Simulation summary

Q: What does r2SCAN meta-GGA give for VFeB (space group Cmcm)?
A: The volume is 9.9 Å³ per atom.